First-principles data

At the r²SCAN level, AlIn₂P₂As [I4̄m2, no. 119] shows a volume of 24.6 Å³ per atom.

At the SevenNet-l3i5 (machine-learned potential) level, ZrSrO₂S [P4mm, no. 99] shows a volume of 19.1 Å³ per atom.